Computed values

| formula | space group | case | method | remark | direction-averaged surface stress (tensile positive) [N/m] |
|---|---|---|---|---|---|
| FeCoB | Fmmm | (111) surface, ending in Co over B | r2SCAN meta-GGA | - | 2.5 |
| (111)-oriented Hf2Mg3N6Zr surface | C2/m | terminated by MgHfN2 over MgZrN2 | r2SCAN meta-GGA | - | 0.4 |
| (101)-oriented Au2Hf surface | I4/mmm | terminated by Au over Hf | r2SCAN meta-GGA | - | 1.7 |
| (110)-oriented Ag2Pd3S surface | P4132 | terminated by a half layer of Pd2S2 over Pd | r2SCAN meta-GGA | - | 2.1 |
| (10-10)-oriented Er2O2Se surface | P-3m1 | terminated by a half layer of Se over ErO | r2SCAN meta-GGA | 4f levels left out | -0.1 |
| YCr2Si2 | I4/mmm | (001) surface, ending in half a plane of Y over Si | r2SCAN meta-GGA | - | 0.8 |
| BeGeSb2 | I-42d | (101) surface, ending in half a plane of Sb over Be | r2SCAN+rVV10 | - | 2.3 |
| Co7Al12 | P-1 | (100) surface, ending in Co over 2 Al | r2SCAN meta-GGA | - | 2.0 |
| (10-10)-oriented CaCu5-type NdPt5 surface | - | terminated by a half layer of NdPt over Pt | r2SCAN meta-GGA | - | 0.6 |
| (110)-oriented rock salt SeZn surface | - | terminated by a half layer of SeZn over SeZn | r2SCAN meta-GGA | - | 0.5 |
| YSe2 | P21/c | (100) surface, ending in half a plane of Se over Y | r2SCAN meta-GGA | - | 1.2 |
| MnCo3Al2 | P-3m1 | (10-10) surface, ending in MnCo2Al over Co2Al2 | r2SCAN meta-GGA | - | 0.5 |
| (10-1)-oriented Cu2HfS5Sr2 surface | C2/m | terminated by Cu over S | r2SCAN meta-GGA | - | 0.1 |
| (010)-oriented AuBaGe2SiSr surface | Fmmm | terminated by a half layer of BaSr over AuGe2Si | r2SCAN meta-GGA | - | 0.1 |
| (011)-oriented RbF·H2O surface | Pnma | terminated by H over O, H and Rb | r2SCAN meta-GGA | - | 0.2 |
| (100)-oriented LaRhSi surface | P213 | terminated by Si over La | r2SCAN meta-GGA | - | 1.3 |